Simulation summary

| formula | system | theory | remark | result |
|---|---|---|---|---|
| sublimation 1/2 La2(OtBu)2(C5H5)4(s) → LaC14H19O(g) | molecular crystal, space group P21/c, 2 formula units per primitive cell, hypothetical packing copied from the Er analogue | PBE0-D4//rev-vdW-DF2 | the same calculation in rev-vdW-DF2 missed its lab check on differences between like compounds | static sublimation energy (no vibrations) 173.7 kJ/mol; sublimation enthalpy at 298 K 166.1 kJ/mol |
| extra carbon atom in an interstitial position near the Al2O3/SiC(0001) boundary (4H polytype) | 4.0 Å into the amorphous Al2O3 from interface 2, the C face, (000-1), of 4H-SiC against Al2O3, bonded to 1 Al + 2 O at charge +2, bonded to 5 Al at charge -4 | HSE06 hybrid DFT | one site in one model; the glass itself may hold the carrier; includes a wider rearrangement of the stack; its depth differs with its charge; this method missed its lab check; includes rebonding | mass-weighted displacement ΔQ between the charge states (0/-3) 26.8 amu^½ Å |